First-principles data

Compound  Space group  Case  Theory  Result
CoPd2PtSi5  P3m1, No. 156  -  r²SCAN  density of states within about 0.2 eV of the Fermi energy 0.350 states/eV per atom
Br3Se  Cm, No. 8  -  HSE06+D3  calculated minimum direct band gap 2.324 eV
ordered La2Fe2Al0.5Ga0.5  C2, No. 5  -  HSE  magnetization M 1.0 μB/atom
CN4Nb5  R-3m, No. 166  under 3 GPa  GGA-PBEsol  calculated bandgap energy 0.0 eV